DFT results

(1-11) TeSe<sub>3</sub>O surface in P1, No. 1
functional: r²SCAN+rVV10
surface energy: 0.3 J/m²

(10-10) Fe<sub>3</sub>Al<sub>13</sub> surface in R3c, No. 161, spin-restricted
functional: r²SCAN
surface energy: 1.5 J/m²

(331) Cu surface in Fm-3m, No. 225
functional: r²SCAN
surface energy: 1.8 J/m²
experiment: Cu (Fm-3m): mean surface energy = 1.65 J/m²

MnNi3Ga in C2/c, (110) surface
functional: r²SCAN
surface energy: 2.0 J/m²

(021) CaAu<sub>10</sub>Al<sub>2</sub> surface in Fmmm, No. 69
functional: r²SCAN
surface energy: 0.9 J/m²

(013) YFe<sub>5</sub>B<sub>2</sub> surface in Immm, No. 71
functional: r²SCAN
surface energy: 2.4 J/m²

(001) Ca<sub>2</sub>LaRh surface in Pnma, No. 62
functional: r²SCAN
surface energy: 0.7 J/m²

Mg4ZnO5 in C2/m, (31-2) surface
functional: r²SCAN
surface energy: 1.0 J/m²

(101) Zn<sub>2</sub>Sn<sub>2</sub>SbP<sub>3</sub> surface in P222<sub>1</sub>, No. 17
functional: r²SCAN
surface energy: 0.7 J/m²

(011) Sr<sub>2</sub>Pt<sub>2</sub>Cd surface in Immm, No. 71
functional: r²SCAN+rVV10
surface energy: 0.9 J/m²

(11-20) α-BiFeO<sub>3</sub> surface
functional: r²SCAN+U
surface energy: 1.1 J/m²

(213) Cu<sub>4</sub>TiTe<sub>4</sub> surface in I-42m, No. 121
functional: r²SCAN+rVV10
remark: may be polar
surface energy: 0.6 J/m²